Simulation summary

Formula  Space group  Functional  Result
alpha-Li7VN4  -  DFT-r2SCAN  largest phonon frequency in the Brillouin zone 851 1/cm; maximum ω_LO(Γ) 851 1/cm; average phonon wavenumber 452 1/cm; first-moment Debye temperature 867 K; widest gap in the phonon density of states 25 1/cm; phonon zero-point energy E_ZP 84.1 meV atom⁻¹
tetragonal Ti-Au compound TiAu4  I4/m  DFT-r2SCAN  largest phonon frequency in the Brillouin zone 221 1/cm; average phonon wavenumber 115 1/cm; first-moment Debye temperature 220 K; widest gap in the phonon density of states 36 1/cm; phonon zero-point energy E_ZP 21.4 meV atom⁻¹; gravimetric heat capacity at constant volume (298 K) 0.145 kJ/(kg K)
orthorhombic Ba3MgGeN4  Pnna  DFT-r2SCAN  largest phonon frequency in the Brillouin zone 635 1/cm; average phonon wavenumber 275 1/cm; first-moment Debye temperature 528 K; widest gap in the phonon density of states 12 1/cm; phonon zero-point energy E_ZP 51.2 meV atom⁻¹; gravimetric heat capacity at constant volume (298 K) 0.331 kJ/(kg K)
hexagonal gadolinium copper oxide GdCuO2  P63/mmc  DFT-r2SCAN  largest phonon frequency in the Brillouin zone 726 1/cm; average phonon wavenumber 283 1/cm; first-moment Debye temperature 544 K; widest gap in the phonon density of states 137 1/cm; phonon zero-point energy E_ZP 52.7 meV atom⁻¹; gravimetric heat capacity at constant volume (298 K) 0.326 kJ/(kg K)
M-DyTaO4  -  DFT-r2SCAN  largest phonon frequency in the Brillouin zone 840 1/cm; maximum ω_LO(Γ) 834 1/cm; average phonon wavenumber 362 1/cm; first-moment Debye temperature 694 K; widest gap in the phonon density of states 0 1/cm; phonon zero-point energy E_ZP 67.3 meV atom⁻¹
monoclinic Np(PO4)F  P21/c  DFT-r2SCAN  largest phonon frequency in the Brillouin zone 1181 1/cm; maximum ω_LO(Γ) 1181 1/cm; average phonon wavenumber 425 1/cm; first-moment Debye temperature 816 K; widest gap in the phonon density of states 288 1/cm; phonon zero-point energy E_ZP 79.1 meV atom⁻¹
orthorhombic barium lanthanum aluminum oxide BaLaAlO4  P212121  DFT-r2SCAN  largest phonon frequency in the Brillouin zone 808 1/cm; maximum ω_LO(Γ) 808 1/cm; average phonon wavenumber 323 1/cm; first-moment Debye temperature 619 K; widest gap in the phonon density of states 174 1/cm; phonon zero-point energy E_ZP 60.0 meV atom⁻¹
monoclinic barium bismuth fluoride BaBi2F8  C2/m  DFT-r2SCAN  largest phonon frequency in the Brillouin zone 456 1/cm; maximum ω_LO(Γ) 431 1/cm; average phonon wavenumber 196 1/cm; first-moment Debye temperature 375 K; widest gap in the phonon density of states 14 1/cm; phonon zero-point energy E_ZP 36.4 meV atom⁻¹
Bi(BF4)3  P63/m  DFT-r2SCAN  largest phonon frequency in the Brillouin zone 1337 1/cm; average phonon wavenumber 433 1/cm; first-moment Debye temperature 831 K; widest gap in the phonon density of states 208 1/cm; phonon zero-point energy E_ZP 80.5 meV atom⁻¹; gravimetric heat capacity at constant volume (298 K) 0.593 kJ/(kg K)
rhombohedral CoGa(BO3)2  R-3  r²SCAN+U  largest phonon frequency in the Brillouin zone 1391 1/cm; maximum ω_LO(Γ) 1391 1/cm; average phonon wavenumber 583 1/cm; first-moment Debye temperature 1118 K; widest gap in the phonon density of states 284 1/cm; phonon zero-point energy E_ZP 108.3 meV atom⁻¹
trigonal barium platinum vanadium oxide BaPtV2O8  P-3  DFT-r2SCAN  largest phonon frequency in the Brillouin zone 960 1/cm; maximum ω_LO(Γ) 960 1/cm; average phonon wavenumber 393 1/cm; first-moment Debye temperature 754 K; widest gap in the phonon density of states 230 1/cm; phonon zero-point energy E_ZP 73.1 meV atom⁻¹
orthorhombic AsO2  Pnma  r²SCAN+rVV10  largest phonon frequency in the Brillouin zone 967 1/cm; maximum ω_LO(Γ) 967 1/cm; average phonon wavenumber 401 1/cm; first-moment Debye temperature 769 K; widest gap in the phonon density of states 119 1/cm; phonon zero-point energy E_ZP 74.6 meV atom⁻¹